First-principles data

Ti2ZrHfSi3Ge in Pm, No. 6 was studied in r²SCAN, where its average volume per atom equals 16 Å³/atom. Within MACE-MPA-0 (machine-learned potential), InYN2 in P4/mmm, No. 123 is found to have an E_form of -0.7 eV per atom.